First-principles data

According to LAK, MgCdZr₆ [Cmmm] (remark: doubtful: it includes the strain energy of another functional's geometry) has a formation energy referenced to the I4/mmm phases of MgZr₃ and CdZr₃ of 2.112 meV/atom.